diamond cubic Si (Fd-3m), vacancy of Si next to interstitial Cl, in its lowest form at each charge by DFT-HSE06 (remark: the spin is unsure; it may have changed its form) => formation energy shift for q = 0 under -2% in-plane biaxial strain on (001), energetically preferred orientation 8 meV